Compound	Space group	Method	Remark	Electronic thermal conductivity by Wiedemann Franz at 300 K [W/(m K)]	Bulk over shear modulus	Longitudinal sound speed [km/s]	Transverse sound speed [km/s]	Mean sound speed [km/s]	Debye temperature [K]	Minimum lattice thermal conductivity [W/(m K)]
intermetallic ScPtCu2	Pmmn	r²SCAN	metallic, and in good metals electrons carry most of the heat	45	3.27	4.38	2.04	2.30	280	0.79